DFT results

According to r2SCAN+rVV10, CsTlSeO4 (I-4, #82) has a formation energy from the elements of -1.17 eV per atom.
At the r2SCAN+U level, FrZnNiF6 (Imma, #74) shows a formation energy from the elements of -2.45 eV per atom.
At the r2SCAN level, BaHf(BO3)2 (R-3) shows a formation energy from the elements of -3.21 eV per atom.
At the r2SCAN level, Ca2LaNi4In2 (C2/m, #12) shows a formation energy from the elements of -0.30 eV per atom.
According to r2SCAN+rVV10, Cs2RbTbCl6 (P21/c) has a formation energy from the elements of -2.54 eV per atom.
According to r2SCAN, Pd4AuSb (C2/m, #12) has a formation energy from the elements of -0.27 eV per atom.
At the r2SCAN+rVV10 level, La6AlSb2 (P-62m, #189) shows a formation energy from the elements of -0.82 eV per atom.
According to r2SCAN, Ta2Nb3B6 (Cmmm, #65) has a formation energy from the elements of -0.85 eV per atom.